Compound & Space group & System & Method & Remark & Result \\
\hline
NiPd & P3̄m1 & -0.5% uniaxial strain along [11-20] & EAM (force field) & - & E(ε) − E(0) 0.154 meV per atom; applied uniaxial stress (σ > 0 for tension) -0.758 GPa \\
ZrMo₂O₈ & - & sheet, +2% biaxial strain in its plane & CHGNet 0.3.0+D3(BJ) (machine-learned potential) & - & E(ε) − E(0) 3.822 meV per atom; average in-plane stress (tensile positive) 1.094 N/m \\
rock-salt CsF & - & +1.5% biaxial strain in the (001) plane & rev-vdW-DF2 & - & E(ε) − E(0) 2.132 meV per atom; mean in-plane stress σ_∥ (positive = tensile) 0.789 GPa \\
rhombohedral MoS₂ & - & +2% uniaxial strain along [0001] & PBE+D3(BJ) & - & E(ε) − E(0) 0.819 meV per atom; applied uniaxial stress (σ > 0 for tension) 0.961 GPa \\
GeO₂ & Cc & +0.75% biaxial strain in the (001) plane & PBE & - & E(ε) − E(0) 0.145 meV per atom; mean in-plane stress σ_∥ (positive = tensile) 0.468 GPa \\
hexagonal Na3Sb & P63/mmc & +1.5% biaxial strain in the (0001) plane & PBE+D3(BJ) & - & E(ε) − E(0) 2.393 meV per atom; mean in-plane stress σ_∥ (positive = tensile) 0.887 GPa \\
ordered Ge₀.₇₅Si₀.₂₅ & C2/m & -2% biaxial strain in the (001) plane & PET-MAD-S 1.6 (machine-learned potential) & - & E(ε) − E(0) 7.698 meV per atom; mean in-plane stress σ_∥ (positive = tensile) -2.927 GPa \\
InGa₂N₃ & I4̄m2 & +2% biaxial strain in the (001) plane & PBEsol & - & E(ε) − E(0) 6.232 meV per atom; mean in-plane stress σ_∥ (positive = tensile) 3.888 GPa \\
Ge₅Si & Imm2 & -3% uniaxial strain along [100], other dimensions held & Tersoff (force field) & - & E(ε) − E(0) 10.37 meV per atom; applied uniaxial stress (σ > 0 for tension) -5.057 GPa \\
Al₃P₂As & P3m1 & +1.12% shear strain between [11-20] and [1-100] & PET-OMat-S (machine-learned potential) & - & E(ε) − E(0) 0.453 meV per atom; stress in shear 0.565 GPa \\
PbGeCS & P3m1 & -1.5% biaxial strain in the (0001) plane, other dimensions held & PBE+D3 & - & E(ε) − E(0) 7.179 meV per atom; mean in-plane stress σ_∥ (positive = tensile) -3.718 GPa \\
In2Al2N3As & Cm & +2.4% uniaxial strain along [010], other dimensions held & PET-OMAD-S (machine-learned potential) & - & E(ε) − E(0) 4.529 meV per atom; applied uniaxial stress (σ > 0 for tension) 3.889 GPa \\
ordered Sn₀.₂₅Si₀.₇₅C & P3m1 & -3% biaxial strain in the (0001) plane & PET-OMAD-S (machine-learned potential) & - & E(ε) − E(0) 32.89 meV per atom; mean in-plane stress σ_∥ (positive = tensile) -15.74 GPa \\
ordered In₀.₅Ga₀.₅Te & I4/mcm & +3.6% biaxial strain in the (001) plane, other dimensions held & PBEsol & - & E(ε) − E(0) 12.71 meV per atom; mean in-plane stress σ_∥ (positive = tensile) 1.857 GPa \\
Ruddlesden-Popper Ba2ZrO4 & I4/mmm & -3% uniaxial strain along [110] & RPBE & doubtful: it includes the strain energy of another functional's geometry & E(ε) − E(0) 11.31 meV per atom \\
CuHFCl & R3m & +2% biaxial strain in the (0001) plane & PET-MAD-S 1.6+D3(BJ) (machine-learned potential) & - & E(ε) − E(0) 3.893 meV per atom; mean in-plane stress σ_∥ (positive = tensile) 1.821 GPa \\